{"formula": "Mg2CoH5", "sg": "P4/nmm", "xc": "r2SCAN with spin–orbit coupling", "remark": "The undoped crystal's own electrons and holes change the coefficient by 10 μV/K or more up to 10¹⁹ per cm³ at 600 K and up to 10²⁰ at 900 K, and the second set's often at heavier doping and lower temperature too. Those values, of which some even have their sign reversed, hang on the gap, and on giving electrons and holes the same relaxation time. r2SCAN usually makes a gap too narrow. HSE06 gives these bands a gap of 1.32 eV", "σ/τ at zero doping and T = 300 K [×10¹⁸ per Ω m s]": 0.0017, "σ/τ at zero doping and T = 600 K [×10¹⁸ per Ω m s]": 0.19, "σ/τ at zero doping and T = 900 K [×10¹⁸ per Ω m s]": 1.2}
{"formula": "lautite (CuAsS)", "sg": "Pnma", "case": "at 600 K", "xc": "r2SCAN", "ω at 50% κ_ph accumulation [1/cm]": 38, "ω at 90% κ_ph accumulation [1/cm]": 86}
{"formula": "CGe₃Nd₅", "sg": "P6₃/mcm", "xc": "r2SCAN", "frequency-pressure slope of the highest phonon mode [cm-1/GPa]": 6.8, "Grüneisen parameter γ_i of the highest-wavenumber mode": 0.96, "minimum phonon Gruneisen parameter with a low-frequency cutoff of 50 cm-1": -0.2, "modulus of volume elasticity [GPa]": 71}
{"formula": "Na2PtH4", "sg": "I4/mmm", "case": "electrons", "xc": "r2SCAN with spin–orbit coupling", "thermoelectric power (TEP) at 600 K with doping of 1e+18 per cubic centimetre [μV K⁻¹]": -513, "thermoelectric power (TEP) at 600 K with doping of 1e+19 per cubic centimetre [μV K⁻¹]": -317, "thermoelectric power (TEP) at 600 K with doping of 1e+20 per cubic centimetre [μV K⁻¹]": -138}
{"formula": "Sn5O2(PO4)2", "sg": "P-1", "xc": "r2SCAN", "specific isochoric heat capacity c_v at T = 298 K [J g⁻¹ K⁻¹]": 0.383}
{"formula": "6H-perovskite Ba₃MgO₉Ru₂", "xc": "r2SCAN", "per-axis rms displacement of Ba atoms from equilibrium at 0 K [angstrom]": 0.036, "per-axis rms displacement of Mg atoms from equilibrium at 0 K [angstrom]": 0.049, "per-axis rms displacement of Ru atoms from equilibrium at 0 K [angstrom]": 0.030, "per-axis rms displacement of O atoms from equilibrium at 0 K [angstrom]": 0.058}
{"formula": "Bi₂MgO₆Sn", "sg": "R3", "case": "300 K", "xc": "r2SCAN", "a-axis lattice thermal conductivity of a single 100 nm grain [W/m·K]": 2.4, "grain-interior phonon thermal conductivity parallel to b at 100 nm grain size [W/m·K]": 2.4, "lattice thermal conductivity along the c axis within a single 100 nm grain [W/m·K]": 2.3}
{"formula": "Bi₂Sb₂Se₃Te₃", "sg": "R3m", "xc": "HSE06 with spin–orbit coupling", "S_undoped(300 K) with DOS scattering [μV K⁻¹]": 73, "S_undoped(600 K) with DOS scattering [μV K⁻¹]": 22, "S_undoped(900 K) with DOS scattering [μV K⁻¹]": -19}